Within r2SCAN meta-GGA, an O atom (bonded to 3 Ga; 3.96 Å from the defect) at interstitial H (charge -1; as H on metal; nearest metals Ga at 1.5 Å, Ga at 3.2 Å and In at 4.0 Å) in amorphous InGaZnO4 of low density (4.75 g/cm³) (remark: not checked against measurements; a learned potential made the glass; usually not the lowest form at this charge; without the cell's charged background, about 0.2 eV higher per unit of positive charge; with the core hole its sign may differ) is found to have an initial-state O 1s binding energy relative to the average for oxygen in the defect-free film of 0.42 eV and an initial-state O 1s core-level shift (CLS) from the same atom's binding energy in the pristine structure of 0.09 eV.